Task: estimate the DFT (r2SCAN) result for L12 FePd3.
Answer: density 10.81 g/cm³, energy above competing phases 2 meV/atom, cohesive energy 4.39 eV/atom and states at Fermi level 0.46 per eV per atom

Task: estimate the DFT (r2SCAN) result for V2O3(SeO4)2 (space group P21/c).
Answer: volume 15.1 Å³/atom

Q: What does DFT (r2SCAN) give for Co11PdGa24 (space group I4/mmm)?
A: The volume is 14.9 Å³/atom.

Task: estimate the r2SCANh result for Y3BiO6 (space group R-3).
Answer: computed band gap 3.78 eV

Q: What does DFT (r2SCAN) give for Fe2Co2Ge (space group R-3m)?
A: The energy of formation is -0.17 eV/atom.

Q: What does RPA, on RPBE's structures give for the (112) facet of Ni2HfGe (space group Cmcm)?
A: The adsorption energy of CO in the RPA is -1.31 eV.

Task: estimate the HSE06 with spin-orbit coupling result for K2In7Bi (space group P-4m2).
Answer: computed band gap 0.00 eV

Q: What does DFT (r2SCAN) give for NaAg3HfS4 (space group P-43m)?
A: The shear modulus is 13 GPa and the Young's modulus is 34 GPa.

Task: estimate the DFT (PBEsol) result for LaGa2 (space group P6/mmm).
Answer: mean surface energy of the equilibrium shape 1.06 J/m², flatness of the equilibrium shape 1.09, elongation of the equilibrium shape 1, sphericity of the equilibrium shape 0.91 and formation energy of a 5 nm particle -0.518 eV per atom

Q: What does an optimally tuned hybrid (PBE-based, with a spin-orbit correction) give for Li2InAlTe4 (space group C2)?
A: The computed excess of the least direct gap over the band gap, by the optimally tuned hybrid is 0.00 eV.

Q: What does DFT (r2SCAN) give for the (001) facet of V2FeGe (space group P42/mmc)?
A: The work function is 4.23 eV.

Task: estimate the DFT (r2SCAN) result for SbB3O6 (space group C2).
Answer: bulk modulus 59 GPa

Task: estimate the DFT (r2SCAN) result for the (100) surface of orthorhombic LaScO3 (space group Pnma).
Answer: ionization energy 5.81 eV

Task: estimate the hybrid DFT (HSE06) result for NH4SnI3 (space group Pnma).
Answer: computed band gap 2.57 eV

Task: estimate the r2SCANh result for Na32Mn7HfO32 (space group P1).
Answer: energy of formation -1.80 eV/atom

Q: What does the study of adsorption in HSE06 (starting from r2SCAN's structures) give for the (010) facet of AgZnGaSe3 (space group Cm)?
A: The adsorption energy of CO by HSE06 is -0.22 eV.

Task: estimate the DFT (r2SCAN) result for the (11-20) facet of Cs2PdC2 (space group P-3m1).
Answer: surface energy 0.31 J/m2

Q: What does the study of a defect (r2SCAN, against HSE06's band edges) give for H_i in Li2CdCl4 (space group Imma)?
A: The defect's formation energy in mid-gap, under the growth that favours it is 1.45 eV.

Task: estimate the r2SCAN+rVV10 result for Eu7Er8TiTe16 (space group R-3m).
Answer: density 7.77 g/cm³, energy above competing phases 48 meV/atom and states at Fermi level 0.42 per eV per atom

Task: estimate the DFT (r2SCAN) result for the (105) facet of Gd5Pd2Sb (space group I4/mcm).
Answer: surface energy 0.95 J/m2

Task: estimate the hybrid DFT (HSE06) result for monoclinic Ba2TiO4.
Answer: computed least direct gap 5.92 eV

Q: What does DFT (PBEsol) give for Mn3CoSi4 (space group R3)?
A: The energy of formation is -0.56 eV/atom.

Q: What does r2SCAN+rVV10 give for the (111) facet of La3AlO (space group Pm-3m)?
A: The work function is 3.26 eV.

Q: What does r2SCAN+rVV10 give for Cu2GeSeS2 (space group Cc)?
A: The net moment is 0.00 μB/atom.